Simulation summary

| compound | symmetry | method | result |
|---|---|---|---|
| NaNi2IO6 | R3, no. 146 | r2SCAN+U shifted to the HSE06 gap | refractive index at long wavelengths 1.94; electronic permittivity 3.77; refractive index at 589 nm 1.99; birefringence at long wavelengths 0.011; birefringence at 589 nm 0.011; Abbe number 28 |
| Cs3HBr2 | P-3m1, no. 164 | r2SCAN+rVV10 | distance to the next valence band 1.69 eV |